B1 Ni1 (I41/amd) / HISS / N(E) within ~0.2 eV of EF: 0.390 states/eV per atom
Ag1 Sb2 Sn1 (Cmmm) / r2SCAN meta-GGA (remark: doubtful) / N(E) within ~0.2 eV of EF: 0.474 states/eV per atom
VW2CN2 (C2), at 10 GPa / HSE06 hybrid DFT / N(E) within ~0.2 eV of EF: 0.274 states/eV per atom
Cr3 N1 (P6322), (0001) biaxial strain, ε = -1.5% / r2SCAN meta-GGA / N(E) within ~0.2 eV of EF: 0.870 states/eV per atom / strain energy: 6.921 meV per atom / direction-averaged in-plane stress σip (positive for tension): -7.827 GPa
ordered Sn0.5Ge0.5 (P-6m2), -3% uniaxial deformation along [0001], cell otherwise fixed / HSE06 hybrid DFT / N(E) within ~0.2 eV of EF: 0.020 states/eV per atom
Au1 Ir3 (R-3m), (0001) biaxial strain, ε = +2% / TASK / N(E) within ~0.2 eV of EF: 0.868 states/eV per atom / average band velocity magnitude at EF: 5.571 10⁵ m/s
Ag4 Sc1 Y1 (C2/m), (010) biaxial strain, ε = +1.5% / DFT-LDA / N(E) within ~0.2 eV of EF: 0.407 states/eV per atom / strain energy: 3.118 meV per atom / direction-averaged in-plane stress σip (positive for tension): 1.729 GPa
Mo1 Si2 (P4/mmm) / GGA-PBEsol / N(E) within ~0.2 eV of EF: 0.637 states/eV per atom / average band velocity magnitude at EF: 3.161 10⁵ m/s
Al1 Co2 Si1 (Fm-3m) / HSE06 hybrid DFT / N(E) within ~0.2 eV of EF: 0.194 states/eV per atom / spin polarization P close to the Fermi level: 27.44 % / Hill-averaged shear modulus GH: 113.5 GPa / aggregate Young's modulus Y (VRH): 289.2 GPa / single-crystal elastic constant C11: 344.3 GPa / single-crystal elastic constant C12: 147.7 GPa
Co1 Ti3 (Immm), +1.5% shear deformation between [100] and [001] / HSE06 hybrid DFT / N(E) within ~0.2 eV of EF: 0.775 states/eV per atom / average band velocity magnitude at EF: 3.348 10⁵ m/s / strain energy: 0.780 meV per atom / shear component of the stress tensor: 1.107 GPa
Cu1 Ta2 V3 (R-3m) / BEEF-vdW / N(E) within ~0.2 eV of EF: 1.248 states/eV per atom
Co1 Sm3 Sn1 (Pm-3m), at the lattice parameters of La3CoSn / mBEEF (remark: doubtful) / N(E) within ~0.2 eV of EF: 2.028 states/eV per atom / spin polarization P close to the Fermi level: 86.83 % / maximum site-projected spin moment: 5.603 μB
ordered CdS0.5Se0.5 (I41/amd), 2 GPa / optB88-vdW / N(E) within ~0.2 eV of EF: 0.232 states/eV per atom
V3Ru (Pm-3n), on the lattice of V3Co / mBEEF (remark: doubtful: the average over energy may be far from the value at the Fermi level itself, and can even change the other way) / N(E) within ~0.2 eV of EF: 0.732 states/eV per atom
Au1 Mn1 Ni1 (I4mm) / HSE06 hybrid DFT (remark: not the ground state) / N(E) within ~0.2 eV of EF: 0.395 states/eV per atom / spin polarization P close to the Fermi level: -39.32 % / maximum site-projected spin moment: 4.203 μB
O3 V1 (P6322) / MN15-L / N(E) within ~0.2 eV of EF: 0.304 states/eV per atom / spin polarization P close to the Fermi level: -100 % / maximum site-projected spin moment: 0.542 μB